[r2SCAN+rVV10] ClCuH3O3Zn (P2_1/m, monoclinic): maximum altermagnetic spin splitting = 0.13 eV, mean altermagnetic band splitting = 0.021 eV, E(lowest non-altermagnetic order) − E(lowest altermagnetic order) = -0.1 meV per magnetic atom
[r2SCAN+U] Co2O5Sr2 (Pnma, orthorhombic): maximum altermagnetic spin splitting = 0.11 eV, mean altermagnetic band splitting = 0.019 eV, E(lowest non-altermagnetic order) − E(lowest altermagnetic order) = 21.3 meV per magnetic atom
[r2SCAN+U] CoCrF6Li (P4_2nm, tetragonal): maximum altermagnetic spin splitting = 0.13 eV, mean altermagnetic band splitting = 0.027 eV, E(lowest non-altermagnetic order) − E(lowest altermagnetic order) = 0.1 meV per magnetic atom
[r2SCAN+U] CrNi2O5 (I4_1/amd, tetragonal): maximum altermagnetic spin splitting = 0.29 eV, mean altermagnetic band splitting = 0.065 eV, E(lowest non-altermagnetic order) − E(lowest altermagnetic order) = 32.3 meV per magnetic atom
[r2SCAN+U] F2Mn2O (Pna2_1, orthorhombic): maximum altermagnetic spin splitting = 0.09 eV, mean altermagnetic band splitting = 0.015 eV, E(lowest non-altermagnetic order) − E(lowest altermagnetic order) = 5.8 meV per magnetic atom
[r2SCAN+U+rVV10] Br2ClV (Fddd, orthorhombic): maximum altermagnetic spin splitting = 0.14 eV, mean altermagnetic band splitting = 0.031 eV, E(lowest non-altermagnetic order) − E(lowest altermagnetic order) = 2.3 meV per magnetic atom
[r2SCAN+U] Ca2CoO7Si2 (P-42_1m, tetragonal): maximum altermagnetic spin splitting = 0.00 eV, mean altermagnetic band splitting = 0.000 eV, E(lowest non-altermagnetic order) − E(lowest altermagnetic order) = 0.0 meV per magnetic atom
[DFT (r2SCAN)] F4Tc (Fdd2, orthorhombic): maximum altermagnetic spin splitting = 0.13 eV, mean altermagnetic band splitting = 0.038 eV, E(lowest non-altermagnetic order) − E(lowest altermagnetic order) = 13.2 meV per magnetic atom
[DFT (r2SCAN)] AlS4V2 (I4_1md, tetragonal): maximum altermagnetic spin splitting = 0.19 eV, mean altermagnetic band splitting = 0.027 eV, E(lowest non-altermagnetic order) − E(lowest altermagnetic order) = 7.1 meV per magnetic atom
[r2SCAN+U] F3Mo (R-3c, rhombohedral): maximum altermagnetic spin splitting = 0.04 eV, E(lowest non-altermagnetic order) − E(lowest altermagnetic order) = 3.4 meV per magnetic atom
[r2SCAN+U] F6FeMn (C2/c, monoclinic): maximum altermagnetic spin splitting = 0.21 eV, E(lowest non-altermagnetic order) − E(lowest altermagnetic order) = 1.7 meV per magnetic atom
[DFT (r2SCAN)] PbCu2Mn2Fe2S7 (C2): maximum altermagnetic spin splitting = 0.26 eV, mean altermagnetic band splitting = 0.038 eV, E(lowest non-altermagnetic order) − E(lowest altermagnetic order) = 21.4 meV per magnetic atom